First-principles data

According to r²SCAN+rVV10, Cu₃LiSe₃ [R-3m] has a ρ of 5.75 g cm⁻³, an energy above the lowest-energy combination of other phases of 14 meV/atom, a cohesive energy E_c of 3.59 eV atom⁻¹ and a density of states at the Fermi energy of 0.42 per eV per atom. At the GGA-PBE level, InGd₃N [Pm-3m] shows a ρ of 8.55 g cm⁻³, an energy above the lowest-energy combination of other phases of -90 meV/atom, a cohesive energy E_c of 4.68 eV atom⁻¹ and a density of states at the Fermi energy of 0.56 per eV per atom. At the r²SCAN+rVV10 level, Li₅NS [P-6m2] shows a ρ of 1.54 g cm⁻³, an energy above the lowest-energy combination of other phases of 89 meV/atom and a cohesive energy E_c of 3.10 eV atom⁻¹. According to r²SCAN+U, VFeCu₂O₄ [P-1] has a ρ of 5.45 g cm⁻³ and an energy above the lowest-energy combination of other phases of 26 meV/atom.